DFT results

Ba3IrO5 (C2/m) by r2SCAN meta-GGA → formation energy -2.11 eV/atom
orthorhombic Sr$_{2}$CoSe$_{4}$ (strontium cobalt selenide) (Pnma, No. 62) by r2SCAN meta-GGA → formation energy -1.29 eV/atom
Li3IrH6 (P-31m) by r2SCAN meta-GGA → formation energy -0.54 eV/atom
trigonal La$_{7}$Ti$_{4}$OsO$_{21}$ (lanthanum titanium osmium oxide) (P3c1, No. 158) by r2SCAN+U → formation energy -3.45 eV/atom
orthorhombic ZrAsTe (Immm, No. 71) by r2SCAN+rVV10 → formation energy -1.04 eV/atom
rhombohedral Lu$_{2}$Zn$_{2}$O$_{5}$ (lutetium zinc oxide) (R-3m, No. 166) by r2SCAN meta-GGA → formation energy -2.67 eV/atom
Hf3Te5 (P-1) by r2SCAN+rVV10 → formation energy -0.95 eV/atom
rhombohedral Sn$_{2}$WO$_{4}$ (tin tungsten oxide) (R-3, No. 148), no spin by r2SCAN+rVV10 → formation energy -1.58 eV/atom
monoclinic TaNb$_{2}$Te$_{5}$ (tantalum niobium telluride) (C2/m, No. 12) by r2SCAN+rVV10 → formation energy -0.49 eV/atom
monoclinic Ba$_{4}$PtIr$_{2}$O$_{12}$ (barium platinum iridium oxide) (C2/m, No. 12) by r2SCAN meta-GGA → formation energy -1.81 eV/atom
orthorhombic Rb$_{3}$SeS$_{2}$ (Pbam, No. 55) by r2SCAN+rVV10 → formation energy -1.11 eV/atom
triclinic VSiF$_{7}$ (P1, No. 1) by r2SCAN+U+rVV10 → formation energy -3.27 eV/atom
hexagonal IrSbTe$_{4}$ (P6$_{3}$/mmc, No. 194) by r2SCAN+rVV10 → formation energy -0.03 eV/atom
monoclinic Al$_{4}$SiC$_{2}$ (Pm, No. 6) by r2SCAN meta-GGA → formation energy -0.07 eV/atom
ZrO(CO3) (Pbca) by r2SCAN+rVV10 → formation energy -2.59 eV/atom
W3N5 (Cmcm) by r2SCAN meta-GGA → formation energy -0.24 eV/atom
orthorhombic TiTa$_{3}$O$_{8}$ (titanium tantalum oxide) (Immm, No. 71) by r2SCAN meta-GGA → formation energy -2.98 eV/atom
monoclinic Li$_{4}$FeNbSi$_{2}$O$_{9}$(O$_{2}$) (Pm, No. 6) by r2SCAN meta-GGA → formation energy -2.38 eV/atom
Cs2Au2Sn (Fdd2) by r2SCAN meta-GGA → formation energy -0.43 eV/atom
monoclinic MgNb$_{2}$N$_{4}$ (magnesium niobium nitride) (C2/m, No. 12) by r2SCAN meta-GGA → formation energy -1.08 eV/atom
La6VN (P21/m) by r2SCAN meta-GGA → formation energy -0.40 eV/atom
ZrTiVO6 (P21/c) by r2SCAN+U → formation energy -3.19 eV/atom
orthorhombic Ni$_{2}$OH$_{2}$ (Cmm2, No. 35) by r2SCAN+rVV10 → formation energy -0.59 eV/atom
tetragonal ordered Cd$_{0.5}$Zn$_{0.5}$BAs$_{2}$ (I-42m, No. 121) by r2SCAN+rVV10 → formation energy 0.02 eV/atom